Simulation summary

Within DFT-r2SCAN, monoclinic MnZn₄S₅ (space group Cm, No. 8) is found to have a Weiss temperature of -475 K.